CH3C(C)CHC(CH3)CHO(ads) on Ru(10-11) was studied in rev-vdW-DF2, where its shortest bond from adsorbate C to surface Ru equals 2.02 Å, its shortest bond from adsorbate O to surface Ru equals 2.12 Å, its longest C-C bond length within the adsorbate equals 1.52 Å and its C-O bond length within the adsorbate equals 1.39 Å.